Computed values

Compound, Symmetry, Case, Functional, Result
CdCl2, -, sheet, PBE, average nearest-neighbour interatomic distance 2.677 Å; out-of-plane distance between the outermost atoms 2.882 Å; a-axis length 3.908 Å; Cd-site bond length averaged over the 6 nearest neighbours 2.677 Å
Cs2LiInBr6, "P4/mmm, no. 123", on the lattice of Cs2LiInI6, PBEsol, average nearest-neighbour interatomic distance 2.994 Å; Br-site bond length averaged over the 2 nearest neighbours 2.948 Å
Bi2Sb4Te9, -, "two-dimensional (2D) nanosheet, -1% biaxial strain in its plane", PBE, average nearest-neighbour interatomic distance 3.045 Å; out-of-plane distance between the outermost atoms 7.609 Å; minimum first-shell distance around Bi 3.077 Å; maximum first-shell bond length around bismuth 3.253 Å
ordered InP0.6Sb0.4, "Cm, no. 8", "+3.6% biaxial strain in the (001) plane, other dimensions held", PBEsol, average nearest-neighbour interatomic distance 2.656 Å; minimum first-shell distance around P 2.582 Å; maximum first-shell bond length around phosphorus 2.672 Å
MoReS4, -, "two-dimensional (2D) nanosheet, +0.8% biaxial strain in its plane", PBE, average nearest-neighbour interatomic distance 2.397 Å; out-of-plane distance between the outermost atoms 3.235 Å; minimum first-shell distance around S 2.381 Å; maximum first-shell bond length around sulfur 2.470 Å
RuCu, "P-6m2, no. 187", on the lattice of CoCu, PBEsol, average nearest-neighbour interatomic distance 2.461 Å; Ru-site bond length averaged over the 12 nearest neighbours 2.495 Å
MnFePd3Ni3, "Amm2, no. 38", "+3% biaxial strain in the (001) plane, other dimensions held", PBEsol, average nearest-neighbour interatomic distance 2.582 Å; minimum first-shell distance around Ni 2.569 Å; maximum first-shell bond length around nickel 2.724 Å
ordered W0.25Mo0.75N, "P-6m2, no. 187", +1.12% shear strain between [11-20] and [1-100], PBE, average nearest-neighbour interatomic distance 2.158 Å; minimum first-shell distance around N 2.135 Å; maximum first-shell bond length around nitrogen 2.258 Å
K2CuAs, "Cmcm, no. 63", "-2.25% biaxial strain in the (001) plane, other dimensions held", PBE, average nearest-neighbour interatomic distance 2.849 Å; minimum first-shell distance around Cu 2.346 Å; maximum first-shell bond length around copper 2.346 Å
delta-niobium mononitride, -, on the lattice of ZrN, PBEsol, average nearest-neighbour interatomic distance 2.276 Å; Nb-site bond length averaged over the 6 nearest neighbours 2.276 Å
TiNiSi4, "R-3m, no. 166", "-4.5% uniaxial strain along [1-100], other dimensions held", PBEsol, average nearest-neighbour interatomic distance 2.326 Å; minimum first-shell distance around Ni 2.287 Å; maximum first-shell bond length around nickel 2.314 Å
Zn2InAl3, Fmm2, on the lattice of Cu2InAl3, PBEsol, average nearest-neighbour interatomic distance 2.572 Å; Zn-site bond length averaged over the 10 nearest neighbours 2.612 Å